Simulation summary

We ran ωB97X-D3(BJ) on gaseous MoCl2(NCMe)⁺ (quartet, rearranged, cation of: (acetonitrile)dichloromolybdenum) and found that its Hirshfeld atomic charge of Mo is 0.76 e, its per-atom Cl Hirshfeld charge is -0.08 e, its Hirshfeld spin population on the Mo atom is 2.64 and its Hirshfeld N_α − N_β for each Cl atom is 0.12.

We ran ωB97X-D3(BJ) on gaseous MoOCl(OEt)⁻ (doublet, anion of: chloro(ethoxo)oxomolybdenum) and found that its Hirshfeld atomic charge of Mo is 0.27 e, its Hirshfeld charge on the terminal O atom bonded to the central Mo is -0.46 e, its Hirshfeld atomic charge of Cl is -0.41 e, its Hirshfeld charge of the OEt ligand is -0.39 e, its Hirshfeld spin population on the Mo atom is 0.91 and its Hirshfeld spin density on the terminal O of the central Mo atom is -0.03.

When gaseous MoMeF⁺ (quartet, cation of: fluoro(methyl)molybdenum) is calculated with ωB97X-D3(BJ), the Hirshfeld atomic charge of Mo is 1.15 e, the total Hirshfeld charge of the methyl group is 0.05 e, the Hirshfeld atomic charge of F is -0.19 e, the Hirshfeld spin population on the Mo atom is 2.83, the Hirshfeld spin population on CH₃ is 0.05 and the Hirshfeld spin population on the F atom is 0.11.

When gaseous MoCl(PMe3)2⁻ (triplet, anion of: chlorobis(trimethylphosphine)molybdenum) is calculated with ωB97X-D3(BJ), the Hirshfeld atomic charge of Mo is -0.06 e, the Hirshfeld atomic charge of Cl is -0.45 e, the least positive Hirshfeld charge on one trimethylphosphine ligand is -0.31 e, the most positive Hirshfeld charge on one trimethylphosphine ligand is -0.17 e, the Hirshfeld spin population on the Mo atom is 1.73 and the Hirshfeld spin population on the Cl atom is 0.04.

When gaseous MoO2(acac)⁻ (triplet, anion of: (acetylacetonato)dioxomolybdenum) is calculated with ωB97X-D3(BJ) (remark: a ground state's spin is unsure), the Hirshfeld atomic charge of Mo is 0.79 e, the net Hirshfeld charge on each monatomic O ligand of the central Mo is -0.50 e, the Hirshfeld charge on the acac ligand is -0.79 e, the Hirshfeld spin population on the Mo atom is 0.85, the Hirshfeld spin density on each terminal O of the central Mo atom is 0.05 and the Hirshfeld spin population on the acetylacetonato ligand is 1.04.

We ran ωB97X-D3(BJ) on gaseous MoCl(CO)3 (name: tricarbonylchloromolybdenum) and found that its Hirshfeld atomic charge of Mo is 0.45 e, its Hirshfeld atomic charge of Cl is -0.26 e, its lowest CO ligand charge (Hirshfeld) is -0.10 e, its Hirshfeld charge of the most positive CO ligand is -0.05 e, its Hirshfeld spin population on the Mo atom is 0.67 and its Hirshfeld spin population on the Cl atom is 0.04.

We ran ωB97X-D3(BJ) on gaseous Mo(CO)5(PMe3)⁺ (doublet, cation of: pentacarbonyl(trimethylphosphine)molybdenum) and found that its Hirshfeld atomic charge of Mo is 0.26 e, its lowest CO ligand charge (Hirshfeld) is 0.06 e, its Hirshfeld charge of the most positive CO ligand is 0.09 e, its Hirshfeld charge on the trimethylphosphine ligand is 0.42 e, its Hirshfeld spin population on the Mo atom is 0.69 and its lowest CO ligand spin population (Hirshfeld) is 0.05.

When gaseous MoO2ClI⁺ (doublet, cation of: chloroiododioxomolybdenum) is calculated with ωB97X-D3(BJ), the Hirshfeld atomic charge of Mo is 0.92 e, the per-atom O Hirshfeld charge is -0.22 e, the Hirshfeld atomic charge of Cl is -0.03 e, the Hirshfeld atomic charge of I is 0.55 e, the Hirshfeld spin population on the Mo atom is -0.01 and the Hirshfeld N_α − N_β for each O atom is 0.04.

When gaseous Mo(CO)4(OH2)⁻ (doublet, anion of: aquatetracarbonylmolybdenum) is calculated with ωB97X-D3(BJ), the Hirshfeld atomic charge of Mo is 0.10 e, the lowest CO ligand charge (Hirshfeld) is -0.34 e, the Hirshfeld charge of the most positive CO ligand is -0.28 e, the Hirshfeld charge on the aqua ligand is 0.12 e, the Hirshfeld spin population on the Mo atom is 0.38 and the lowest CO ligand spin population (Hirshfeld) is -0.01.

We ran ωB97X-D3(BJ) on gaseous Mo(OH)4⁺ (doublet, cation of: tetrahydroxomolybdenum) and found that its Hirshfeld atomic charge of Mo is 1.14 e, its lowest Hirshfeld group charge among the hydroxyl ligands is -0.04 e, its max. Hirshfeld charge per OH ligand is -0.02 e, its Hirshfeld spin population on the Mo atom is 0.78, its lowest net Hirshfeld spin on a coordinated OH group is 0.03 and its maximum Hirshfeld spin population (α − β) of one coordinated OH group is 0.07.

We ran ωB97X-D3(BJ) on gaseous MoCl3Br2 (name: dibromotrichloromolybdenum) and found that its Hirshfeld atomic charge of Mo is 0.60 e, its lowest Hirshfeld partial charge on any Cl atom is -0.18 e, its highest net charge on an individual chlorine atom from Hirshfeld population analysis is -0.04 e, its per-atom Br Hirshfeld charge is -0.10 e, its Hirshfeld spin population on the Mo atom is 0.82 and its lowest Hirshfeld spin population on a single Cl atom is -0.01.

We ran ωB97X-D3(BJ) on gaseous MoO2(NMe2)2⁻ (doublet, anion of: bis(dimethylamido)dioxomolybdenum) and found that its Hirshfeld atomic charge of Mo is 0.73 e, its per-atom O Hirshfeld charge is -0.52 e, its charge per NMe2 ligand (Hirshfeld) is -0.34 e, its Hirshfeld spin population on the Mo atom is 0.76, its Hirshfeld N_α − N_β for each O atom is 0.04 and its Hirshfeld spin population of each N(CH₃)₂ group is 0.08.

When gaseous MoCl5(OMe2)⁺ (singlet, cation of: pentachloro(dimethyl ether)molybdenum) is calculated with ωB97X-D3(BJ), the Hirshfeld atomic charge of Mo is 0.78 e, the lowest Hirshfeld partial charge on any Cl atom is -0.02 e, the highest net charge on an individual chlorine atom from Hirshfeld population analysis is 0.07 e and the Hirshfeld charge on the dimethyl ether ligand is 0.25 e.

We ran ωB97X-D3(BJ) on gaseous MoCl2Br2⁻ (quartet, anion of: dibromodichloromolybdenum) and found that its Hirshfeld atomic charge of Mo is 0.40 e, its per-atom Cl Hirshfeld charge is -0.32 e, its per-atom Br Hirshfeld charge is -0.39 e, its Hirshfeld spin population on the Mo atom is 2.47, its Hirshfeld N_α − N_β for each Cl atom is 0.12 and its Hirshfeld N_α − N_β for each Br atom is 0.14.

We ran ωB97X-D3(BJ) on gaseous MoCp2H⁺ (triplet, cation of: bis(cyclopentadienyl)hydridomolybdenum) and found that its Hirshfeld atomic charge of Mo is 0.57 e, its Hirshfeld partial charge on each cyclopentadienyl group is 0.25 e, its Hirshfeld charge on the terminal H atom bonded to the central Mo is -0.07 e, its Hirshfeld spin population on the Mo atom is 1.69, its Hirshfeld spin population on each cyclopentadienyl ligand is 0.15 and its Hirshfeld spin density on the terminal H of the central Mo atom is 0.02.

We ran ωB97X-D3(BJ) on gaseous MoCp(CO)2⁺ (triplet, cation of: dicarbonyl(cyclopentadienyl)molybdenum) (remark: a ground state's spin is unsure) and found that its Hirshfeld atomic charge of Mo is 0.58 e, its Hirshfeld charge of the cyclopentadienyl ligand is 0.27 e, its stockholder (Hirshfeld) charge on each carbon monoxide ligand is 0.07 e, its Hirshfeld spin population on the Mo atom is 1.59, its Hirshfeld spin population ρ_s(Cp) is 0.15 and its Hirshfeld spin population ρ_s of each carbonyl is 0.13.

When gaseous MoO2Cl(NEt2)⁺ (doublet, cation of: chloro(diethylamido)dioxomolybdenum) is calculated with ωB97X-D3(BJ) (remark: the ion is at best metastable), the Hirshfeld atomic charge of Mo is 0.97 e, the per-atom O Hirshfeld charge is -0.25 e, the Hirshfeld atomic charge of Cl is -0.07 e, the Hirshfeld charge on the NEt2 ligand is 0.59 e, the Hirshfeld spin population on the Mo atom is -0.01 and the lowest Hirshfeld spin population on a single O atom is 0.00.

When gaseous MoCp(OH)2⁻ (triplet, anion of: (cyclopentadienyl)dihydroxomolybdenum) is calculated with ωB97X-D3(BJ), the Hirshfeld atomic charge of Mo is 0.34 e, the Hirshfeld charge of the cyclopentadienyl ligand is -0.57 e, the lowest Hirshfeld group charge among the hydroxyl ligands is -0.40 e, the max. Hirshfeld charge per OH ligand is -0.37 e, the Hirshfeld spin population on the Mo atom is 1.57 and the Hirshfeld spin population ρ_s(Cp) is 0.24.

When gaseous MoO2Cl(NH2) (name: amidochlorodioxomolybdenum) is calculated with ωB97X-D3(BJ), the Hirshfeld atomic charge of Mo is 0.91 e, the per-atom O Hirshfeld charge is -0.34 e, the Hirshfeld atomic charge of Cl is -0.20 e and the net Hirshfeld charge on the amido (NH2) group is -0.04 e.

When gaseous Mo(Me-amd)2 (name: bis(N,N'-dimethylacetamidinato)molybdenum) is calculated with ωB97X-D3(BJ), the Hirshfeld atomic charge of Mo is 0.44 e, the Hirshfeld charge on each N,N'-dimethylacetamidinato ligand is -0.22 e, the Hirshfeld spin population on the Mo atom is 3.56 and the Hirshfeld spin population on each N,N'-dimethylacetamidinato ligand is 0.22.

When gaseous Mo(SiMe3)F5 (name: pentafluoro(trimethylsilyl)molybdenum) is calculated with ωB97X-D3(BJ) (remark: the neutral has a lower form), the Hirshfeld atomic charge of Mo is 0.92 e, the Hirshfeld charge on the trimethylsilyl ligand is 0.21 e, the lowest Hirshfeld partial charge on any F atom is -0.24 e and the highest net charge on an individual fluorine atom from Hirshfeld population analysis is -0.20 e.

We ran ωB97X-D3(BJ) on gaseous MoO⁻ (quartet, anion of: molybdenum monoxide) (remark: a ground state's spin is unsure) and found that its Hirshfeld atomic charge of Mo is -0.50 e, its Hirshfeld atomic charge of O is -0.50 e, its Hirshfeld spin population on the Mo atom is 2.95 and its Hirshfeld spin population on the O atom is 0.05.

When gaseous MoOCl(OH)⁻ (doublet, anion of: chloro(hydroxo)oxomolybdenum) is calculated with ωB97X-D3(BJ), the Hirshfeld atomic charge of Mo is 0.22 e, the Hirshfeld charge on the terminal O atom bonded to the central Mo is -0.47 e, the Hirshfeld atomic charge of Cl is -0.41 e, the OH group charge (Hirshfeld) is -0.35 e, the Hirshfeld spin population on the Mo atom is 0.93 and the Hirshfeld spin density on the terminal O of the central Mo atom is -0.03.

When gaseous MoCl5(OMe2)⁻ (triplet, anion of: pentachloro(dimethyl ether)molybdenum) is calculated with ωB97X-D3(BJ), the Hirshfeld atomic charge of Mo is 0.53 e, the lowest Hirshfeld partial charge on any Cl atom is -0.36 e, the highest net charge on an individual chlorine atom from Hirshfeld population analysis is -0.24 e, the Hirshfeld charge on the dimethyl ether ligand is 0.04 e, the Hirshfeld spin population on the Mo atom is 1.64 and the lowest Hirshfeld spin population on a single Cl atom is 0.04.